First-principles data

Within r²SCAN+rVV10, a surface Cu atom (bonded to 11 Cu, and to Si of the adsorbate; 1.2 Å below the adsorbate-free surface's top heavy atom) beside the adsorbed product of the step SiH2Cl2 → SiH2Cl* + Cl* on bare (110)-oriented copper surface (coverage 0.93 per nm²) (remark: the product may have lower forms) is found to have a min. Cu-Cu bond distance of 2.45 Å, a longest Cu–Cu bond of 2.56 Å and a Cu–Si bond length to the adsorbate of 2.37 Å.